nitrogen substituting for oxygen near the interface of amorphous HfO2 on amorphous InGaZn4O7, 0.7 Å from interface 2 in a-HfO2, coordinated by 3 Hf by HSE06 (remark: one site in one model; a metastable level; includes a wider rearrangement of the stack; not converged with the cell's size; its depth differs with its charge; this method missed its lab check) → ε(+3/+2) − E_VBM, a-InGaZn4O7 2.16 eV, thermodynamic transition level (+3/+2), energy below the conduction band minimum of amorphous InGaZn4O7 0.31 eV, ε(+3/+2) − E_VBM, a-HfO2 2.16 eV, thermodynamic transition level (+3/+2), energy below the conduction band minimum of amorphous HfO2 3.39 eV